DFT results

Within r2SCAN+rVV10, cubic LaTe(100)/cubic HfRu(100) is found to have an interfacial work of separation of 2.80 J m-2, a minimum atom–atom distance between film and substrate of 2.95 Å and a junction contact potential of -1.14 eV.
Within r2SCAN+rVV10, hexagonal WS$_{2}$(0001)/monoclinic In$_{2}$Si$_{2}$O$_{7}$(110) is found to have an interfacial work of separation of 0.341 J m-2, a minimum atom–atom distance between film and substrate of 2.86 Å and an interfacial dipole shift of -0.320 eV.
Within HSE06, Zn4SeS3 (I-42m) is found to have an electron complexity factor (HSE06) of 1, a minimum eigenvalue of the electron effective mass tensor at the HSE06 level of 0.19 m_0, a HSE06 conduction-band effective mass in the heavy-mass direction of 0.19 m_0, a smallest HSE06 direct gap between the first and second conduction bands near the band edge of 1.06 eV, an assured n-type complexity factor calculated with the HSE06 hybrid functional of 1 and an assured DOS mass m$_{d}$* for electrons from HSE06 of 0.19 m_0.
Within r2SCAN, MoPt2-type VPt$_{2}$ is found to have a ρ$_{calc}$ of 16.78 g/cm^3, an energy relative to the most stable decomposition products of -40 meV per atom and a DOS(E$_{F}$) of 0.54 per eV per atom.
BL ZrS$_{3}$ was studied in r2SCAN+rVV10, where its normal stiffness equals 62.6 GPa/nm, its shear stiffness K$_{s}$ equals 18.4 GPa/nm and its interlayer distance between facing atomic planes equals 3.03 Å.
Within r2SCAN+rVV10 with HSE06 band edges, the Sn(100)/Nb$_{2}$O$_{5}$(111) interface is found to have an n-type Schottky barrier of 0.622 eV.
Within r2SCAN+rVV10 with HSE06 band edges, the Tl(0001)/quartz-structured SiO$_{2}$(0001) interface is found to have an n-type Schottky barrier of 1.56 eV.
Within HSE06 + spin-orbit coupling, the Ge/Ge$_{0.71875}$Si$_{0.28125}$ heterojunction, (110) orientation, at the in-plane lattice constant of Ge is found to have a conduction-band edge of Ge0.71875Si0.28125 above that of Ge of -0.0289 eV, a valence-band edge of Ge above that of Ge0.71875Si0.28125 of 0.190 eV, a theoretical energy gap of Ge of 0.716 eV and a theoretical energy gap of Ge0.71875Si0.28125 of 0.878 eV.
the GaAs/MgSe$_{0.3125}$S$_{0.6875}$ heterojunction, (110) orientation, at the in-plane lattice constant of GaAs was studied in HSE06 + spin-orbit coupling (remark: this method failed a lab check: barrier for electrons), where its conduction-band edge of MgSe0.3125S0.6875 above that of GaAs equals 0.444 eV.
cubic LaSe(100)/tetragonal CaHI(001) was studied in r2SCAN+rVV10, where its minimum atom–atom distance between film and substrate equals 3.62 Å and its interfacial dipole shift equals -0.502 eV.
Within r2SCAN+rVV10, cubic Au(100)/tetragonal YSi$_{2}$(001) is found to have an interfacial work of separation of 2.73 J m-2, a minimum atom–atom distance between film and substrate of 2.34 Å and a junction contact potential of 0.540 eV.
Within r2SCAN+rVV10, cubic CoSi$_{2}$(111)/hexagonal Co(0001) is found to have an interfacial work of separation of 3.77 J m-2, a minimum atom–atom distance between film and substrate of 2.22 Å and a junction contact potential of 0.144 eV.
amorphous Ga0.6Si0.4O1.03N0.44 on GaN was studied in dielectric-dependent PBE0 (remark: a learned potential made the glass), where its theoretical gate dielectric bandgap equals 4.83 eV.
P21/m Ir4Si5(001) on I4/mcm CsN3(112) was studied in r2SCAN+rVV10, where its minimum atom–atom distance between film and substrate equals 1.77 Å and its interfacial dipole shift equals 2.45 eV.
Within r2SCAN+rVV10 with HSE06 band edges, monoclinic Lu$_{2}$WO$_{6}$(001) grown on cubic Si(110) is found to have a valence-band edge of Lu$_{2}$WO$_{6}$ above that of Si of -3.75 eV and a conduction-band edge of Lu$_{2}$WO$_{6}$ above that of Si of -0.119 eV.
Within r2SCAN+rVV10, rhombohedral NaHoS$_{2}$(10$\bar{1}$4)/cubic Si(100), lattice match 4 is found to have a minimum atom–atom distance between film and substrate of 2.29 Å and an interfacial dipole shift of -1.62 eV.